compound & space group & system & method & remark & result & observed \\
\hline
wurtzite InN & P63mc & Ge substituting for In, 1 in 18 & revPBE & doubtful: it includes the strain energy of another functional's geometry & energy of substitution -0.15 eV & - \\
ZrSnTe$_{4}$ & P$\bar{3}$m1, no. 164 & substitutional In impurity at the Sn site (InSn), on 1 of 4 sublattice sites & r2SCAN meta-GGA & doubtful: it includes the strain energy of another functional's geometry & energy of substitution -0.20 eV & - \\
GeSnSi$_{2}$O$_{8}$ & Pmmm, no. 47 & - & DFT (PBE) & - & E$_{f}$ -1.97 eV per atom & - \\
MoN & P63/mmc & neutral Mo vacancy (site 2 of 2), 32-atom cell, N-rich & DFT (PBE) & doubtful & ΔE$_{f}$ -0.84 eV & - \\
TiNbO4 & Cmmm & (100) surface, 13.2 Å film & DFT-LDA & doubtful: it includes the strain energy of another functional's geometry & γ$_{surf}$ 1.06 J/m2 & - \\
rutile chromium dioxide (001) surface & P4$_{2}$/mnm, no. 136 & slab thickness = 4.4 Å & WC & doubtful: it includes the strain energy of another functional's geometry & γ$_{surf}$ 1.84 J/m2 & - \\
Ti$_{3}$NbCN$_{3}$ & R3m, no. 160 & neutral Ti-on-Nb antisite (TiNb), simulation box of 32 atoms & r2SCAN meta-GGA & - & DOS near E$_{F}$ (about ±0.4 eV) 0.371 states/eV per atom & - \\
CsCl-type ZrRu (110) surface & - & slab thickness = 13.7 Å & DFT (PBEsol) & - & γ$_{surf}$ 2.32 J/m2 & - \\
VNbSe$_{4}$ & P$\bar{6}$m2, no. 187 & substitutional Ge impurity at the Nb site (Ge$_\text{Nb}$), on 1 of 4 sublattice sites & PBE+D3(BJ) & - & energy of substitution 3.81 eV & - \\
InGa$_{3}$Te$_{4}$ & P3m1, no. 156 & substitutional Pb impurity at the In site (PbIn), on 1 of 4 sublattice sites & MACE-MPA-0 (machine-learned potential) & doubtful: it includes the strain energy of another functional's geometry & energy of substitution 0.80 eV & - \\
LaYPd$_{5}$Zn$_{5}$ & P3m1, no. 156 & neutral Zn-on-Pd antisite (ZnPd) (next to 3 La, 3 Pd and 6 Zn), simulation box of 36 atoms & DFT (PBEsol) & - & DOS near E$_{F}$ (about ±0.4 eV) 0.432 states/eV per atom & - \\
LaNiGa$_{2}$ (100) surface & Cmmm, no. 65 & slab thickness = 10.7 Å & r2SCAN meta-GGA & - & electron work function 3.85 eV & - \\
CoNiSi$_{4}$ & P4/mmm, no. 123 & - & DFT (PBEsol) & - & DOS near E$_{F}$ (about ±0.2 eV) 0.186 states/eV per atom & - \\
Mg2TiSiO6 & R3 & neutral Mg-on-Ti antisite, 40-atom cell, from the pure elements & DFT (PBE) & - & ΔE$_{f}$ 6.21 eV & - \\
L12 PtNi$_{3}$ (111) surface & Pm$\bar{3}$m, no. 221 & slab thickness = 10.6 Å & r2SCAN meta-GGA & - & spin polarization P close to the Fermi level -74.66 %; largest on-site spin moment 1.018 μ_B & - \\
ZnInAlO$_{4}$ & Imma, no. 74 & neutral In vacancy (VIn), simulation box of 28 atoms & DFT (PBEsol) & - & total spin moment per cell 3 μ_B; largest on-site spin moment 0.328 μ_B & - \\
ZnCd3S3Se & Amm2 & - & DFT (PBE) & - & conduction-band effective mass 0.11 m_e & - \\
Zr$_{2}$CoP (010) surface & P2$_{1}$/m, no. 11 & slab thickness = 5.5 Å & RPBE & - & DOS near E$_{F}$ (about ±0.2 eV) 0.995 states/eV per atom & - \\
FeB-type manganese monoboride (001) surface & Pnma, no. 62 & slab thickness = 6.1 Å & MACE-MPA-0 (machine-learned potential) & - & γ$_{surf}$ 2.98 J/m2 & - \\
MoSi2-type Hf2Cu & I4/mmm & neutral Cu vacancy, 27-atom cell & r2SCAN meta-GGA & - & DOS near E$_{F}$ (about ±0.4 eV) 0.550 states/eV per atom & - \\
Li$_{3}$SbTe$_{4}$ & P$\bar{4}$3m, no. 215 & substitutional As impurity at the Te site (AsTe), on 1 of 16 sublattice sites & DFT (PBE) & - & total spin moment per cell 0.998 μ_B; largest on-site spin moment 0.296 μ_B & - \\
Si$_{6}$CN$_{7}$ & P1, no. 1 & pair in the close arrangement & PET-OMat-S (machine-learned potential) & - & pair interaction energy E$_{int}$ (negative values indicate attraction) -0.227 eV & - \\
theta-aluminium oxide (001) surface & C2/m, no. 12 & slab thickness = 10.9 Å & DFT (PBEsol) & - & electron affinity χ 3.92 eV & Al2O3 (amorphous): electron affinity = 3 eV \\
TiFe (110) surface & Pm$\bar{3}$m, no. 221 & slab thickness = 10.3 Å & DFT (PBEsol) & doubtful & mean NN distance 2.467 angstrom; distance between the top and bottom atomic planes of the slab 8.301 angstrom; min. internuclear distance 2.378 angstrom & - \\
Mg8Si3Ge & Pm-3m & - & DFT (PBE) & - & shear modulus (VRH average) 45.02 GPa; Hill-averaged Young's modulus 105.5 GPa; highest Gamma-point phonon wavenumber of the calculated cell 331.0 1/cm; Mg$_{2}$Ge–Mg$_{2}$Si mixing energy (Fm$\bar{3}$m endmembers as reference) 0.139 meV atom⁻¹; isotropic Poisson ratio (VRH) 0.172; longitudinal wave velocity of the polycrystalline aggregate 7.101 km s⁻¹ & - \\
Mo$_{2}$SeTe$_{3}$ & P$\bar{6}$m2, no. 187 & substitutional Cl impurity at the Se site (ClSe), on 1 of 6 sublattice sites & rev-vdW-DF2 & - & energy of substitution 0.54 eV & - \\
α-quartz SiO2 & P3221 & N substituting for O, 1 in 18 & DFT (PBE) & - & total spin moment per cell 1 μ_B; largest on-site spin moment 0.542 μ_B & - \\
MgCdO$_{2}$ (110) surface & P4/mmm, no. 123 & slab thickness = 6.9 Å & HSE06@PBE & - & computed direct band gap 3.310 eV & - \\
chromium metal & - & thin (001)-oriented layer, around 10 angstroms thick, outermost chromium swapped out for iron & DFT (PBEsol) & doubtful & DOS near E$_{F}$ (about ±0.2 eV) 1.029 states/eV per atom; spin polarization P close to the Fermi level -20.27 %; largest on-site spin moment 1.931 μ_B & - \\
murashkoite (iron monophosphide) & - & - & DFT (PBEsol) & not the ground state & total magnetic moment per atom 0.18 μB/atom & - \\
SrSbP & P4/nmm, no. 129 & - & RPBE & doubtful & DOS near E$_{F}$ (about ±0.4 eV) 0.219 states/eV per atom & - \\
In2SbCl & P-6m2 & sheet, 1 layer & rev-vdW-DF2 & - & computed E$_{gap}$ 0.92 eV & - \\